DFT results

Formula, Space group, Case, Theory, Computed band gap [eV], experiment
Ge2Ni2Y, "I4/mmm, no. 139", -, WC, 0.00, -
Bi5SbSe4Te5, "Cm, no. 8", under biaxial strain of -1.2% in the (001) plane, HSE06@PBE, 0.43, -
wurtzite boron monophosphide, -, -, PBE0, 2.52, "BP (zinc blende, F-43m): band gap 2.0 eV"
Si5Sn3, "P3m1, no. 156", -, revPBE, 0.00, -
Li2O2Pd, "Immm, no. 71", under biaxial strain of +1% in the (100) plane, B3LYP+D3(BJ), 3.39, -
AuCuHg2Si2, "F222, no. 22", at 5 GPa, PBEsol, 0.00, -
orthorhombic zinc silicon nitride, -, -1% [010] uniaxial strain, PBEsol, 3.45, -
cubic ZrO2, Fm-3m, -, GW (G0W0 from LDA), 5.02, "band gap 5.8 eV (cubic fluorite, indirect)"